Simulation summary

With PET-OMat-S (machine-learned potential), we obtain for LaYAuPd (F-43m) a ΔH_f of -0.79 eV/atom. Calculations on Rb₂Ag₂ThS₄ (C2/m) with r²SCAN yield a ΔH_f of -1.40 eV/atom. With AM05, we obtain for HfTi₂Si₆ (C222) a ΔH_f of -0.66 eV/atom. With DFT-LDA, we obtain for SrZrF₆ (Fm-3m) a ΔH_f of -4.09 eV/atom.